Computed values

* (100) tetragonal Ta2Se surface [P4/nmm, tetragonal], 8.4 Å film: RPBE (remark: doubtful: it includes the strain energy of another functional's geometry) E_surf 1.82 J/m2
* (10-10) hexagonal MoGe surface [P6/mmm, hexagonal], 6.2 Å film: revPBE (remark: doubtful: it includes the strain energy of another functional's geometry) E_surf 1.63 J/m2
* (110) tetragonal Fe2NiNO surface [I4mm, tetragonal], 7.9 Å film: DFT-LDA (remark: doubtful: it includes the strain energy of another functional's geometry) E_surf 1.58 J/m2
* (110) cubic Li2AuSn surface [F-43m, cubic], 9.1 Å film: DFT (PBEsol) E_surf 0.80 J/m2
* (110) orthorhombic FeCoPd2 surface [Pmmm, orthorhombic], 4.4 Å film: r2SCAN meta-GGA (remark: doubtful: it includes the strain energy of another functional's geometry) E_surf 1.68 J/m2
* (110) monoclinic YSc2In2N5 surface [C2/m, monoclinic], 9.4 Å film: rVV10 (remark: doubtful: it includes the strain energy of another functional's geometry) E_surf 2.11 J/m2
* BaSrGa3Al [P3m1], (11-20) surface, 8.8 Å film: DFT-LDA (remark: doubtful: it includes the strain energy of another functional's geometry) E_surf 1.05 J/m2
* (11-20) rhombohedral thallium arsenic selenide surface [R3m, rhombohedral], 4.9 Å film: DFT (PBEsol) E_surf 0.25 J/m2
* HfZrO4 [P21], (001) surface, 10.5 Å film: DFT (PBE) (remark: doubtful: it includes the strain energy of another functional's geometry) E_surf 2.41 J/m2
* (110) cubic Sc2ZnAl surface [Fm-3m, cubic], 9.4 Å film: LDA (VWN) (remark: doubtful: it includes the strain energy of another functional's geometry) E_surf 1.57 J/m2
* PtNiSi2 [Pmn21], (010) surface, 16.2 Å film: DFT (PBE) E_surf 1.74 J/m2
* Cs2SnBr2I4 [Imm2], (110) surface, 6.9 Å film: PET-OMat-S (machine-learned potential) E_surf 0.03 J/m2
* (11-20) trigonal CdMgTe2 surface [P3m1, trigonal], 9.3 Å film: MACE-MPA-0+D3(BJ) (machine-learned potential) E_surf 0.37 J/m2
* (11-20) hexagonal HfWN2 surface [P-6m2, hexagonal], 5.9 Å film: PET-MAD-S 1.6 (machine-learned potential) E_surf 2.66 J/m2
* (100) monoclinic indium oxide surface [C2/m, monoclinic], 19.3 Å film: r2SCAN+D3(BJ) (remark: doubtful: it includes the strain energy of another functional's geometry) E_surf 0.86 J/m2
* In [I4/mmm], (001) surface, 11.3 Å film: DFT (PBEsol) (remark: doubtful: the k-mesh, or the interpolation on it, may be too coarse) E_surf 0.50 J/m2; vs experiment: In (I4/mmm): mean surface energy = 0.674 J/m² (high temperature, near melting point)
* (10-10) hexagonal silicon carbide surface [P63/mmc, hexagonal], 7.4 Å film: DFT (PBEsol) E_surf 3.27 J/m2; vs experiment: SiC (hexagonal, P63mc): mean surface energy = 3 J/m²
* Ti2Ni2GeSi [Pmn21], (100) surface, 7.4 Å film: DFT (PBE) E_surf 2.33 J/m2
* (110) cubic CoTi surface [Pm-3m, cubic], 8.3 Å film: DFT (PBE) (remark: doubtful: it includes the strain energy of another functional's geometry) E_surf 1.67 J/m2
* simple cubic Ge [Pm-3m], (111) surface, 7.7 Å film: r2SCAN meta-GGA E_surf 0.68 J/m2; vs experiment: Ge (Fd-3m): surface energy = 1.06 J/m² ((111) face, near liquid nitrogen temperature)
* (11-20) rhombohedral MoSiC2 surface [R3m, rhombohedral], 7.8 Å film: DFT (PBEsol) (remark: doubtful: it includes the strain energy of another functional's geometry) E_surf 2.17 J/m2
* (001) monoclinic IrPtSi2 surface [P21/m, monoclinic], 12.2 Å film: MACE-MPA-0 (machine-learned potential) E_surf 1.66 J/m2
* (001) tetragonal silver pertechnetate surface [I41/a, tetragonal], 8.3 Å film: DFT (PBE) (remark: doubtful: it includes the strain energy of another functional's geometry) E_surf -0.03 J/m2
* (100) orthorhombic TiCrO4 surface [Cmmm, orthorhombic], 6.4 Å film: PET-OMat-S (machine-learned potential) E_surf 0.44 J/m2